Simulation summary

vanadium dioxide (Imma), in the ferromagnetic phase by LDA => magnetic moment 0.33 μB/atom
intermetallic Ag5CuSn6 (P-3m1), (0001)-plane biaxial strain: -1.5%, cell clamped out of plane by PBE+D3(BJ) => theoretical band gap 0.00 eV
AsSb3 (R-3m), biaxially strained by +3% in the (0001) plane by PBE => out-of-plane strain ε_⊥ for the (0001) orientation -3.465 %
AsClCuGa (I212121) by PBE (remark: doubtful: the gap is so narrow that the bands may be inverted) => conduction-band effective mass 0.08 m₀